gas-phase electron-impact dissociative ionization TaCl₅(NH₃) + e⁻ → Cl⁺ + TaCl₄(NH₃) + 2e⁻
functional: CCSD(T)//ωB97X-D3(BJ)
remark: not checked against measurements
thermodynamic energy threshold E_thr at 0 K: 16.65 eV

α-cristobalite SiO2(101) with 4.9 single silanols per nm², reaction O-Mn(iPr-amd)* + HCOOH → O-Mn(O2CH)* + HiPr-amd (co-reactant's ligand exchange; following O-H* + Mn(iPr-amd)2 → O-Mn(iPr-amd)* + HiPr-amd; the grafted Mn is bonded to one O and one OH of the surface; iPr-amd = N,N'-diisopropylacetamidinato), 1.63 nm² cell
functional: ωB97M-V//r2SCAN+rVV10
remark: not checked against measurements
reactant adsorption energy (negative if bound): -0.74 eV
E_rxn (separated products vs. separated reactants): -0.09 eV
energy change from the separated reactants to the separated products, at the energetically preferred site found: -0.20 eV
reaction energy ΔE, separated reactants → adsorbed products (before desorption): -1.75 eV
desorption energy of the gas-phase product: 1.66 eV

hexagonal La2O3 (P-3m1), Al on La's site next to Ge on La's site, in its lowest form at each charge
functional: HSE06
remark: not checked against measurements
minimum eigenvalue of the elastic dipole tensor P(q = -1), electron chemical potential at the VBM (positive for a defect that expands the host): -17.8 eV
middle eigenvalue of the elastic dipole tensor, charge state -1, EF at the valence band maximum (positive for lattice expansion): -12.3 eV
largest principal elastic dipole component, q = -1, Fermi level referenced to and set at the VBM (positive sign for lattice dilation): 1.4 eV

wurtzite GaN alloyed with Sr and Ge at 4.17% and 4.17% of the cation sites, respectively, zero pressure, one Ga₄₄Sr₂Ge₂N₄₈ SQS
functional: r2SCAN
remark: the same calculation in r2SCAN+rVV10 missed its lab check
high-frequency dielectric constant perpendicular to the c axis: 5.51
high-frequency dielectric constant parallel to the c axis: 5.65

INT2 of the aqueous Br₂ oxidation of the Zn-S bond in the Zn(OH)(H₂O)₂-SH cluster model of ZnS, 3 further explicit waters, etchant at 1 mol/L, multistep oxidation; at this point: with the bond whole and no new group other than water on the metal after the oxidant has split
functional: B3LYP-D4/C-PCM
internuclear distance of the scissile Zn–S bond to the leaving group: 2.285 Å

the reaction Co(CO)3(NO)* → Co(CO)3* + NO* on Co/Si-terminated CoSi(100) precovered with 2.6 N(CH3)2 per nm², 1.17 nm² cell
functional: harmonic transition-state theory on RPBE//rev-vdW-DF2
remark: a pose with a barely broken bond is lower; an adsorbed state may be short-lived; it may split as it lands; the layer rearranges into a higher form than its reference, and a lower one may exist; no saddle, as the path falls straight to the products; may be too fast, as any rise to the separated fragments isn't counted
log10 of the rate constant of the forward reaction in s⁻¹ at 200 °C: 13.0
log10 of the rate constant of the forward reaction in s⁻¹ at 300 °C: 13.1
log10 of the rate constant of the forward reaction in s⁻¹ at 400 °C: 13.1

interstitial-type O defect near the boundary of non-crystalline HfO₂ on non-crystalline InGa₃Zn₂O₈, 6.3 Å into the amorphous InGa3Zn2O8 from interface 1, bonded to 1 Ga + 1 O at charge +1, bonded to 1 Ga + 1 In + 2 Zn at charge -2
functional: HSE06
remark: one site in one model; the glass itself may hold the carrier; not converged with the cell's size; this method missed its lab check; includes rebonding
ΔQ between the relaxed geometries of charge states 0 and -2: 22.1 amu^½ Å

Ru(0001) with a quarter monolayer of atomic oxygen adsorbed at hcp hollows in a (2×2) arrangement, surface O atom (bonded to 3 Ru, and to Hf of the adsorbate; 0.1 Å above the adsorbate-free surface's top heavy atom) beside intact adsorbed Hf(NEt2)4, 0.57 nm⁻² coverage
functional: r2SCAN ΔSCF on r2SCAN+rVV10 geometries
remark: its lab check passed, but had no case like this
O 1s BE (vs. EF, one-point calibration to experiment): 530.39 eV

pristine Mo(110), band of the bend of CH bonded to two C and two Mo (mixed with the C-C stretch of CH bonded to two C and two Mo; the 6th highest in wavenumber of 7 such; 4 modes per cell) at the reacting site before the step C5H5* → C5H4* + H* (earlier: Cp is adsorbed alone), 1.1 nm² supercell
functional: PBEsol
remark: such values missed their lab check in r2SCAN+rVV10
intensity-weighted ⟨ν̃_harm⟩: 872 1/cm

Si–N bond cleavage in Si(CH₃)(NH₂)₂-NHSiH₃ (SiCN cluster model) by HO₂⁻ in aqueous solution with the anion's O–O bond left intact, associative pathway, 3 additional explicit waters, etchant concentration 1 mol/L
functional: LC-ωPBE-D3(BJ)/SMD//B3LYP-D4
remark: this method missed its lab check; in ωB97M-V/SMD it lies below a neighboring minimum, so is no barrier from that side
ΔG‡ for Si-N bond cleavage via TS3 measured from the separated reactants at 25 °C: 65.9 kJ/mol

aqueous cleavage of the Si-O bond of Si(OSiH3)3-OH (a cluster model of SiO2) by OH⁻ with N(CH3)4⁺, 3 additional explicit water molecules, 1 M preassociated etchant, associative pathway
functional: PBE0-D3(BJ)/SMD//B3LYP-D4
remark: this method missed its lab check
reactant-complex free energy at 25 °C, referenced to the free reactants: -26.3 kJ/mol
Gibbs free energy of the first transition state (Si-O bond formation and H transfer) relative to the separated reactants at 25 °C: 44.6 kJ/mol
Gibbs free energy change for forming the intermediate adduct from the separated reactants at 25 °C: -3.4 kJ/mol
Gibbs free energy of TS2 (Si–O bond cleavage with H transfer) relative to the separated reactants at 25 °C: 42.8 kJ/mol
G_rel of the product complex (25 °C, reference: infinitely separated reactants): -26.0 kJ/mol

Y₃Al₅O₁₂ garnet, substitutional Co impurity at the Y site
functional: r2SCAN
remark: this charge state isn't settled
Bader charge on Co for defect charge state q = +3: 1.70 e
Bader charge on Co for defect charge state q = +2: 1.69 e
Bader charge on Co for defect charge state q = +1: 1.73 e

bare InP(110), O atom (bonded to 2 H, and to In of the surface) of intact adsorbed H2O, coverage 0.68 per nm²
functional: HSE06 ΔSCF on r2SCAN+rVV10 geometries
remark: its lab check passed, but had no case like this
O 1s binding energy (referenced to the vacuum level of the adsorbate-free surface, calibrated to one measured line): 538.27 eV

a-Al₂O₃/a-InGa₃Zn₂O₈ stack, O atom (bonded to 2 Ga at 1.85 to 1.89 Å and 1 Zn at 2.05 Å; 4.7 Å from the defect's centre; 1.0 Å into the amorphous InGa3Zn2O8 from the interface) at N on O's site with added H (charge 0; 1.0 Å into the amorphous InGa3Zn2O8 from the interface) in a stack
functional: HSE06 ΔSCF
remark: atoms' shifts narrowly missed their lab check; one small model of the interface
O 1s binding energy shift with respect to the same atom without the defect: 0.01 eV

one additional N atom incorporated in an amorphous Al₆₀Ti₄₀ matrix, averaged over supercells, no ZPE correction
functional: r2SCAN
remark: not checked against measurements; for H in metallic glasses such barriers are mostly above the measured ones; a learned potential made the glass
overall activation barrier per atom for permeation from N₂ in the gas phase: -1.00 eV
diffusion energy barrier: 1.96 eV

MgO (Fm-3m), Re on Mg's site, charge -1
functional: r2SCAN
onsite force constant Φii of the rhenium atom along any direction: 24.6 eV/Å²

H-covered InN(000-1), reaction CH3(g) + H* → CH4(g) (abstraction by a radical) at a surface N atom, H on three top atoms in four, 1.30 nm² cell
functional: HSE06-D3(BJ)//r2SCAN+rVV10
remark: r2SCAN+rVV10 missed its lab check on barriers
activation energy from the adsorbed state: 0.50 eV
transition-state energy relative to the separated reactants: 0.24 eV
reverse activation barrier measured from the adsorbed final state: 0.42 eV

gaseous Fe(CO)(NO), name: carbonyl(nitrosyl)iron
functional: binary-encounter-Bethe (BEB) theory on G0W0 levels//ωB97X-D3(BJ)
remark: not checked against measurements; spin-contaminated
⟨σ_ion v⟩ for Maxwellian electrons at kT_e = 2 eV: 4.8e-16 m³/s
⟨σ_ion v⟩ for Maxwellian electrons at kT_e = 3 eV: 2.8e-15 m³/s
⟨σ_ion v⟩ for Maxwellian electrons at kT_e = 5 eV: 1.5e-14 m³/s
⟨σ_ion v⟩ for Maxwellian electrons at kT_e = 10 eV: 6.9e-14 m³/s

cubic gallium monophosphide, vacancy–Si defect pair (V_Ga–Si_Ga), ground-state configuration in each charge state
functional: HSE06
remark: the spin is unsure; it may have changed its form; not checked against measurements
charge transition level ε(0/-1) relative to the VBM at -2% biaxial strain in the (001) plane, most favorable defect orientation: 0.481 eV

AlN (F-43m), As on Al's site at the intrinsic stacking fault on (111), charge 0, relative to its site in the bulk
functional: r2SCAN (VASP)
remark: not checked against measurements; a lower structure may be missing
segregation energy in a hexagonally stacked layer 0.3 Å from the fault centre towards the cation face: 0.124 eV
site energy E_site in hexagonal (ABA) stacking at a distance of 2.2 Å from the central plane of the fault in the anion-face direction: 0.051 eV
site energy at 2.8 Å from the fault center toward the cation face (cubic stacking): 0.111 eV
E_site (cubic stacking, 4.7 Å from the fault midplane toward the anion face): -0.159 eV
E_site (cubic stacking, 12.3 Å from the fault midplane toward the anion face): -0.001 eV

diamond-cubic Ge (Fd-3m), Mo on Ge's site, at the measured lattice, charge 0, spin 1, about Td symmetry, nucleus: Mo with 4 Ge at 2.48 to 2.49 Å, part of the defect and with the most spin
functional: r2SCAN on HSE06 geometries
remark: transition-metal guests' couplings missed their lab check; the orbital term is left out, and may be large
⁹⁵Mo Fermi-contact hyperfine constant: 23.2 MHz
anisotropic ⁹⁵Mo hyperfine constant b (A∥ = a + 2b): 0.00 MHz

bare Pd(111) surface, N atom (in NH2; bonded to 2 H, and to 2 Pd of the surface) of the adsorbed product of the step NH3 → NH2* + H* (NH3 dissociates at a bond to H), 0.95 nm⁻² coverage
functional: r2SCAN ΔSCF on r2SCAN+rVV10 geometries
remark: the product may have lower forms
N 1s BE (vs. EF, one-point calibration to experiment): 397.73 eV

Na-doped polar orthorhombic Hf₀.₅Zr₀.₅O₂ (Pca2₁) with Na on 6.25% of cation sites and charge-compensating vacancies on 4.69% of O sites, zero pressure, one Hf₁₅Zr₁₅Na₂O₆₁ SQS
functional: r2SCAN
remark: not checked against measurements
BH: 191 GPa
isotropic aggregate shear modulus, (GV + GR)/2: 82 GPa

clean wz-ZnO(101̄0) surface, ordered monolayer of the phosphonic acid C11H25O3P (R-PO(OH)2 → RPO3H* + H*, R = undecyl, H* on a surface anion), 3.98 molecules/nm², 2 per cell
functional: rev-vdW-DF2
remark: this kind of calculation missed its lab check; such tilts were far too large; a proton has passed between the heads, so the equation gives their average form
average cant angle of the tails, measured from the surface normal: 45.5 °